Calculated properties

CaPd2PtB (space group No. 123); r²SCAN; calculated band-gap energy (incl. SOC): 0.00 eV
BaPtAs2 (space group No. 8); HSE; calculated band-gap energy (incl. SOC): 0.00 eV